Calculated properties

rhombohedral Pd2AgCuIn (space group R3m, rhombohedral), Hg substitutional on Ag (Hg_Ag), site fraction 1/7
functional: DFT-HSE06
density of states within about 0.4 eV of the Fermi level: 0.298 states/eV per atom

monoclinic Y6GaAs2Se3 (space group C2/m, monoclinic), neutral As on the Se site (As_Se) (site 1 of 2), 36-atom supercell
functional: r2SCAN+SOC
density of states within about 0.4 eV of the Fermi level: 0.263 states/eV per atom

trigonal HfZrS3Te (space group P-3m1, trigonal), Cl substitutional on S (Cl_S) (site 3 of 3), site fraction 1/18
functional: MS0
density of states within about 0.4 eV of the Fermi level: 0.278 states/eV per atom

trigonal Ru2RhAl3 (space group P-3m1, trigonal), neutral vacant Ru site (Va_Ru), 36-atom supercell
functional: TM
density of states within about 0.4 eV of the Fermi level: 0.494 states/eV per atom

tetragonal Sc4As2PSe (space group P4/mmm, tetragonal)
functional: MS2
density of states within about 0.4 eV of the Fermi level: 0.235 states/eV per atom
energy of mixing from Sc4As3Se and Sc4P3Se in the Pm-3m structure: 6.563 meV/atom

tetragonal SrYSb (space group I4/mmm, tetragonal)
functional: DFT-PBEsol
density of states within about 0.4 eV of the Fermi level: 1.042 states/eV per atom
shear modulus (Hill average): 22.56 GPa
Young's modulus (Hill average): 56.69 GPa
elastic constant C11: 61.71 GPa
elastic constant C12: 18.34 GPa
elastic constant C13: 28.60 GPa

Y2SbTe (space group R-3m), neutral O interstitial, 28-atom cell
functional: DFT-r2SCAN
density of states within about 0.4 eV of the Fermi level: 0.326 states/eV per atom

trigonal In3B3P5As (space group P3m1, trigonal), Al substitutional on In (Al_In) (site 2 of 3), site fraction 1/9
functional: DFT-HSE06
density of states within about 0.4 eV of the Fermi level: 0.028 states/eV per atom

tetragonal Ca5Sn2Sb (space group I4/mcm, tetragonal), neutral N interstitial defect (N_i), 32-atom supercell
functional: DFT-HSE06
density of states within about 0.4 eV of the Fermi level: 0.183 states/eV per atom

TaMo3S4Se4, N substitutional on S (N_S) (site 2 of 4) in a sheet, site fraction 1/12
functional: r2SCAN+SOC
density of states within about 0.4 eV of the Fermi level: 0.274 states/eV per atom

orthorhombic Ti12InSn3 (space group Pmmm, orthorhombic)
functional: DFT (LDA)
density of states within about 0.4 eV of the Fermi level: 1.527 states/eV per atom

monoclinic Sr9CaSi6 (space group C2/m, monoclinic), Sc substitutional on Sr (Sc_Sr) (4-fold site), site fraction 1/18
functional: GAM
density of states within about 0.4 eV of the Fermi level: 0.625 states/eV per atom

cubic Mo3Zn (space group Pm-3n, cubic)
functional: DFT-r2SCAN
density of states within about 0.4 eV of the Fermi level: 0.668 states/eV per atom

orthorhombic GdZn2Al2 (space group Fmmm, orthorhombic)
functional: DFT-PBEsol
density of states within about 0.4 eV of the Fermi level: 0.458 states/eV per atom
spin polarisation near the Fermi level: -44.00 %
largest spin moment on one atom: 7.037 μB

trigonal Pt2BiTe3 (space group P-3m1, trigonal), Sb substitutional on Bi (Sb_Bi), site fraction 1/6
functional: DFT-r2SCAN
density of states within about 0.4 eV of the Fermi level: 0.385 states/eV per atom

hexagonal Nb2WCN2 (space group P-6m2, hexagonal)
functional: DFT-r2SCAN
density of states within about 0.4 eV of the Fermi level: 0.227 states/eV per atom

L12 Ni3Fe (space group Pm-3m, cubic), Ir substitutional on Ni (Ir_Ni), site fraction 1/24
functional: N12
density of states within about 0.4 eV of the Fermi level: 1.024 states/eV per atom
spin polarisation near the Fermi level: -56.92 %
largest spin moment on one atom: 2.747 μB

tetragonal WVO4 (space group I41md, tetragonal)
functional: DFT-HSE06
density of states within about 0.4 eV of the Fermi level: 0.277 states/eV per atom
shear modulus (Hill average): 130.1 GPa
Young's modulus (Hill average): 336.5 GPa
elastic constant C11: 554.5 GPa
elastic constant C12: 121.5 GPa
elastic constant C13: 170.1 GPa

Pt3GaO8 (space group R-3m), neutral Ga-on-Pt antisite, 24-atom cell
functional: HSE06+D3(BJ)
density of states within about 0.4 eV of the Fermi level: 0.425 states/eV per atom

tetragonal HfTi2NbN4 (space group P4mm, tetragonal), B substitutional on N (B_N) (next to 1 Hf, 4 Nb and 1 Ti), site fraction 1/16
functional: DFT-r2SCAN
density of states within about 0.4 eV of the Fermi level: 0.393 states/eV per atom

CrPt3 (space group I4/mmm), neutral Pt-on-Cr antisite, 32-atom cell
functional: HISS
density of states within about 0.4 eV of the Fermi level: 0.525 states/eV per atom
spin polarisation near the Fermi level: -16.32 %
net spin moment of the cell: 6.859 μB
largest spin moment on one atom: 3.668 μB

rhombohedral Al4Ti3C6 (space group R-3m, rhombohedral), Hf substitutional on Ti (Hf_Ti) (site 2 of 2), site fraction 1/12
functional: MS-PBEl
density of states within about 0.4 eV of the Fermi level: 0.154 states/eV per atom

delta′-Ti2N (space group I41/amd, tetragonal), Rh substitutional on Ti (Rh_Ti), site fraction 1/20
functional: vdW-DF2
density of states within about 0.4 eV of the Fermi level: 0.634 states/eV per atom

Cu3Au-type TaIr3, Pt substitutional on Ir (Pt_Ir), site fraction 1/24
functional: DFT-PBEsol
density of states within about 0.4 eV of the Fermi level: 0.380 states/eV per atom